Compound  Space group  Case  Functional  Remark  Result  experimental value
orthorhombic Pb$_2$ZrTiO$_6$  Pmm2  neutral Zr-on-Pb antisite defect, 30-atom cell  PBE0  -  calculated widest band gap in the vicinity of the Fermi level 2.958 eV; calculated energy gap between occupied and unoccupied states 1.103 eV; largest atomic spin magnetic moment 0.553 μ_B  -
trigonal Hf$_2$N$_2$S  P$\bar{3}$m1  C incorporated on the N sublattice, 16.7% C  DFT (PBE)  -  calculated widest band gap in the vicinity of the Fermi level 0.666 eV; calculated energy gap between occupied and unoccupied states 0.000 eV  -
monoclinic WMo$_2$S$_3$Se$_3$  Cm  Sb incorporated on the Se sublattice (next to 3 Mo), 1 in 9  WC  -  calculated widest band gap in the vicinity of the Fermi level 0.567 eV; calculated energy gap between occupied and unoccupied states 0.000 eV  -
InGaAs2  P3m1  neutral In-on-Ga antisite, 36-atom cell  hybrid DFT (HSE06)  -  calculated widest band gap in the vicinity of the Fermi level 0.610 eV; calculated energy gap between occupied and unoccupied states 0.610 eV  undoped Ga0.5In0.5As (alloy, F-43m): band gap = 0.81 eV
monoclinic ZnWO$_4$  P2/c  -  DFT (r2SCAN)  -  calculated widest band gap in the vicinity of the Fermi level 3.300 eV; calculated energy gap between occupied and unoccupied states 3.300 eV  -
Zn2GeSiN4  Pc  neutral N vacancy (site 2 of 4), 32-atom cell  HSE06@PBE  -  calculated widest band gap in the vicinity of the Fermi level 1.806 eV; calculated energy gap between occupied and unoccupied states 0.834 eV; net magnetic moment of the simulation cell (spin only) 1 μ_B; largest atomic spin magnetic moment 0.138 μ_B  -
trigonal HfSSe  P3m1  neutral vacant Hf site, 27-atom cell  PBE+D3(BJ)  -  calculated widest band gap in the vicinity of the Fermi level 1.062 eV; calculated energy gap between occupied and unoccupied states 1.062 eV  -
gamma-LiV$_2$O$_5$  -  -  hybrid DFT (HSE06)  doubtful  calculated widest band gap in the vicinity of the Fermi level 2.646 eV  -
NaPF6  R-3  neutral P vacancy, 32-atom cell  HSEsol  -  calculated widest band gap in the vicinity of the Fermi level 4.979 eV; calculated energy gap between occupied and unoccupied states 0.574 eV; net magnetic moment of the simulation cell (spin only) 5 μ_B; largest atomic spin magnetic moment 0.773 μ_B  -
monoclinic MgZnO$_2$  Pm  Sn incorporated on the Mg sublattice (site 3 of 3), 1 in 6  revTPSS  -  calculated widest band gap in the vicinity of the Fermi level 0.600 eV; calculated energy gap between occupied and unoccupied states 0.600 eV  Mg0.5Zn0.5O (alloy): band gap = 4.5 eV (film, metastable solid solution)
orthorhombic HfTiS$_4$  Cmmm  -  hybrid DFT (HSE06)  -  calculated widest band gap in the vicinity of the Fermi level 0.625 eV; calculated energy gap between occupied and unoccupied states 0.625 eV  -
tetragonal Ge$_2$SiN$_4$  I$\bar{4}$2d  neutral vacant N site, 28-atom cell  DFT (PBEsol)  -  calculated widest band gap in the vicinity of the Fermi level 1.006 eV; calculated energy gap between occupied and unoccupied states 0.000 eV  -
trigonal MgZn$_2$S$_2$Se  P3m1  As incorporated on the Se sublattice, under +1.5% of biaxial strain in the (0001) plane (on the ordered crystal's own axes), 1 in 4  hybrid DFT (HSE06)  -  calculated widest band gap in the vicinity of the Fermi level 2.001 eV; calculated energy gap between occupied and unoccupied states 0.000 eV  -
tetragonal GeSi$_2$N$_4$  I$\bar{4}$2d  C incorporated on the N sublattice, 1 in 16  HSE06@PBE  doubtful  calculated widest band gap in the vicinity of the Fermi level 2.255 eV  -
trigonal GaAl$_5$Sb$_6$  P3m1  Si incorporated on the Al sublattice (site 1 of 5), 1 in 15  DFT (LDA)  -  calculated widest band gap in the vicinity of the Fermi level 0.465 eV; calculated energy gap between occupied and unoccupied states 0.000 eV  -
rhombohedral Mg$_3$ZnO$_4$  R$\bar{3}$m  N incorporated on the O sublattice (next to 3 Mg and 3 Zn), 1 in 16  HSEsol  -  calculated widest band gap in the vicinity of the Fermi level 3.376 eV; calculated energy gap between occupied and unoccupied states 0.000 eV; net magnetic moment of the simulation cell (spin only) 1 μ_B; largest atomic spin magnetic moment 0.473 μ_B  -